First-principles data

formula  symmetry  system  theory  result  lab value
RaZrS3  Pm-3m  -  r²SCAN+rVV10  theoretical density 5.36 g/cm3; energy relative to the most stable decomposition products 6 meV per atom; cohesive energy 5.50 eV atom⁻¹  -
Hf3GeO8  I-42m  -  DFT-PBE  ΔEf -2.98 eV atom⁻¹  -
EuHgBi2  I4/mmm  -  r²SCAN+rVV10  maximum on-site magnetic moment 6.87 μ_B; μ_0M_s 0.00 T; abs(P(EF)) 0.0 %; min(E_non-FM) − EFM -17 meV per magnetic atom  -
MnCoB8  P2_12_12  -  DFT (r2SCAN)  net magnetic moment μ 0.25 μ_B/atom  -
Cs5LiSb2  R-3m  spin-restricted  DFT-PBE  average volume per atom 48.4 A^3/atom  -
LuUO4  Fddd  -  DFT (r2SCAN)  maximum on-site magnetic moment 0.89 μ_B; μ_0M_s 0.16 T; min(E_non-FM) − EFM 3 meV per magnetic atom  -
potassium hexafluoronickelate(III)  C2/m  -  r²SCAN+U  average volume per atom 16.1 A^3/atom  -
Tl2PbF4  I4/mmm  -  DFT-PBE  net magnetic moment μ 0.00 μ_B/atom  -
Cs2Te  Fm-3m  -  DFT (r2SCAN)  ΔEf -1.24 eV atom⁻¹  Cs2Te (Pnma): formation enthalpy -361.42 kJ/mol (solution calorimetry)
V5Be2B4  Immm  -  DFT (r2SCAN)  incompressibility 211 GPa  -
Ni2ZnSi  P2_1/m  -  DFT (r2SCAN)  net magnetic moment μ 0.00 μ_B/atom  -
vanadium(III) oxyfluoride  Pmn2_1  -  DFT (r2SCAN)  net magnetic moment μ 0.67 μ_B/atom  -